DFT results

| compound | case | functional | remark | result |
|---|---|---|---|---|
| Si(110), with one H on each top Si atom | etch step (*Si)(*SiH)2SiH + HF(g) + H2O(g) → (*Si)(*SiH)SiHF + *SiH2 + H2O(g) (HF breaking the Si-Si chain bond, with H2O as the proton's relay), 1.25 nm² cell | r2SCAN+rVV10 | - | μ⊥(TS) − μ⊥(initial surface) per cell, positive toward the vacuum 0.09 e Å; Hirshfeld charge at the saddle point on the F atom taking part in the reaction -0.22 e; Hirshfeld charge at the saddle point on the O atom taking part in the reaction -0.15 e; shift in the out-of-plane dipole per cell relative to the pre-step surface (positive toward vacuum, after reaction and loss of any volatile product) -0.08 e Å |
| a-SiO₂ surface at a coverage of 4.1 F nm⁻² | etch step (*O)2SiF2 + H(g) → (*O)SiHF2 + *O• (H• breaking the Si-O back bond, from the Si side), reactant geometry around one Si of the site: r(Si-F) = 1.56, 1.58 Å, r(Si-O) = 1.60, 1.61 Å, the 1.60 Å bond dissociates, in-plane cell area 1.45 nm² | r2SCAN+rVV10 | one patch of a glass that a learned potential made; one site of one small amorphous model; the surface is metastable, as it has a lower form | μ⊥(TS) − μ⊥(initial surface) per cell, positive toward the vacuum -0.01 e Å; shift in the cell's outward dipole moment in the adsorbed-product state, referenced to the surface before the step 0.17 e Å |
| otherwise H-passivated Si(110) surface | reaction Si2H5* + H* → SiH2* + SiH4(g) (elimination from an adsorbed fragment; the group's SiH3 leaves with the other site's H, and its Si atom bonds to that site) at two bonded surface atoms (Ge-Si2H5 and Ge-H), simulation box cross-sectional area: 1.25 nm2 | r2SCAN+rVV10 | - | change in the slab's outward dipole per supercell on going from the initial surface to the saddle point -0.18 e Å; TS partial charge on the reacting Ge atom (Hirshfeld partitioning) 0.12 e; TS partial charge on the reacting H atom (Hirshfeld partitioning) -0.08 e; difference in surface-normal dipole per cell, reacted surface without any gaseous product minus the step's starting surface (positive towards the vacuum) 0.06 e Å |
| bare Ge(100), with buckled dimers (p(2×2)) | etch step SF4(g) → F (on 1 Ge) + SF3 (on 1 Ge) (SF4 breaking its S-F bond), 1.28 nm² cell | r2SCAN+rVV10 | - | shift in the cell's outward dipole moment in the adsorbed-product state, referenced to the surface before the step -0.40 e Å |